Simulation summary

CdOsF6 [R-3, No. 148] by PBEsol → computed band gap 0.00 eV
Ga6NP5 [P3m1, No. 156] by r2SCAN → formation energy from the elements -0.41 eV per atom
MoCo2Ni [I-4m2] by SevenNet-l3i5 (machine-learned potential) (remark: without LO-TO splitting) → highest-frequency Γ mode without LO–TO splitting 272 cm-1
ScHfBi [P4/nmm] by r2SCAN → density 9.938 g cm⁻³, mean nearest-neighbor separation 3.026 Å, unit-cell parameter a 4.290 Å, length of lattice vector c 7.851 Å, mean distance d_avg of the 9 nearest atoms from the Bi site 3.077 Å
FeNi5 [C2/m, No. 12] by r2SCAN → density of states N(E) averaged over approximately EF ± 0.2 eV 0.879 states/eV per atom, spin polarization near EF -67.74 %, maximum local spin moment 2.976 μ_B
ZrMn2Pd9 [P4/mmm, No. 123] by OFR2 → computed band gap 0.00 eV
Au2AlGaO4 [R-3m] by GAM → conduction-band effective mass 0.38 m_0
Ni5Ag3In4 [P3m1, No. 156] by r2SCAN → density of states N(E) averaged over approximately EF ± 0.4 eV 0.582 states/eV per atom